Task: estimate the r²SCAN+rVV10 result for titanium phosphate dihydrogen phosphate (Ti(H₂PO₄)(PO₄)) [P2₁/c, No. 14].
Answer: minimum H–O interatomic distance 0.98 Å, minimum P–O interatomic distance 1.50 Å and minimum Ti–O interatomic distance 1.89 Å

Task: estimate the r2SCAN result for intermetallic BaEuAu₂ [Pmn2₁, No. 31].
Answer: NN Au–Au separation 3.05 Å, minimum Eu–Au interatomic distance 3.16 Å and minimum Ba–Au interatomic distance 3.35 Å

Q: What does r2SCAN give for Li₄RhF₇ (lithium rhodium fluoride) [F4̄3m, No. 216]?
A: The minimum Li–F interatomic distance is 1.77 Å and the minimum Rh–F interatomic distance is 2.00 Å.

Q: What does r²SCAN+rVV10 give for CsAg₂OsBr₈ (cesium silver osmium bromide) [P1̄, No. 2]?
A: The minimum Os–Br interatomic distance is 2.45 Å, the minimum Ag–Br interatomic distance is 2.65 Å and the minimum Cs–Br interatomic distance is 3.58 Å.

Task: estimate the r2SCAN result for intermetallic Co₄Ni₃Pt [Pmma, No. 51].
Answer: NN Co–Co separation 2.40 Å, NN Ni–Ni separation 2.48 Å, minimum Co–Ni interatomic distance 2.49 Å and minimum Ni–Pt interatomic distance 2.50 Å

Q: What does r2SCAN give for CuCdPu₂O₈ (copper cadmium plutonium oxide) [Cmmm, No. 65]?
A: The minimum Pu–O interatomic distance is 1.88 Å, the minimum Cu–O interatomic distance is 1.95 Å and the minimum Cd–O interatomic distance is 2.09 Å.

Task: estimate the r²SCAN+rVV10 result for K₃Sm₂HoTe₆ (potassium samarium holmium telluride) [C2/m, No. 12].
Answer: minimum Ho–Te interatomic distance 3.09 Å, minimum Sm–Te interatomic distance 3.14 Å and minimum K–Te interatomic distance 3.47 Å

Q: What does r²SCAN+rVV10 give for Na3YPu2Se6 [C2/m]?
A: The minimum Y–Se interatomic distance is 2.87 Å, the minimum Pu–Se interatomic distance is 2.92 Å and the minimum Na–Se interatomic distance is 3.00 Å.

Q: What does r2SCAN give for intermetallic Mg₄Rh₃Ag [R3̄m, No. 166]?
A: The minimum Mg–Rh interatomic distance is 2.62 Å and the minimum Mg–Ag interatomic distance is 2.74 Å.

Task: estimate the r2SCAN result for Sc₃OsC₃ (scandium osmium carbide) [Cmcm, No. 63].
Answer: minimum Os–C interatomic distance 1.90 Å and minimum Sc–C interatomic distance 2.21 Å

Q: What does r2SCAN give for intermetallic CaIn₂Sn₂ [Cmcm, No. 63]?
A: The NN In–In separation is 3.26 Å, the minimum Ca–Sn interatomic distance is 3.27 Å and the NN Sn–Sn separation is 3.27 Å.

Q: What does r²SCAN+rVV10 give for K₂Y₂SnS₆ (potassium yttrium tin sulfide) [C2/m, No. 12]?
A: The minimum Sn–S interatomic distance is 2.57 Å, the minimum Y–S interatomic distance is 2.74 Å and the minimum K–S interatomic distance is 3.17 Å.

Task: estimate the r²SCAN+U+rVV10 result for MnC₂O₄·3H₂O [Pcca, No. 54].
Answer: minimum H–O interatomic distance 0.98 Å, minimum C–O interatomic distance 1.25 Å and minimum Mn–O interatomic distance 2.15 Å

Q: What does r2SCAN give for beryllium (Be) [Im3̄m, No. 229]?
A: The NN Be–Be separation is 2.17 Å.

Task: estimate the r²SCAN+rVV10 result for C6H5ClN2O2 [P-1].
Answer: minimum H–N interatomic distance 1.01 Å, minimum C–H interatomic distance 1.08 Å, minimum O–N interatomic distance 1.24 Å, minimum C–N interatomic distance 1.33 Å, NN C–C separation 1.37 Å and minimum C–Cl interatomic distance 1.73 Å

Task: estimate the r2SCAN result for intermetallic Sr₂Pd₁₅Bi₂ [R3̄m, No. 166].
Answer: NN Pd–Pd separation 2.68 Å, minimum Pd–Bi interatomic distance 2.82 Å and minimum Sr–Pd interatomic distance 3.23 Å